formula	space group	system	functional	remark	result
HfB$_{2}$	P6/mmm	migration of the Nb interstitial	PBEsol on r2SCAN geometries	not checked against measurements	E$_{m}$ in the (001) plane 1.50 eV; migration barrier in all three dimensions 1.72 eV; E$_{int}$ − E$_{min}$, with E$_{int}$ for the true interstitial and E$_{min}$ for the lowest-energy form, on a host site 0.65 eV; migration barrier for purely interstitial diffusion, without occupying a host lattice site 0.85 eV
pristine Ru(0001)	-	one impact of a neutral 75 eV Ar atom, incident along the normal, on a line that passes 0.77 Å from Ru at the top and 1.30 Å from Ru 2.0 Å below the top, slab at 0 K	DFT-r2SCAN	not checked against measurements; not converged with the k-mesh; one trajectory, not a mean	post-impact energy of the relaxed slab and all species leaving it, kinetic energy excluded, with respect to the original slab and the isolated projectile 6.92 eV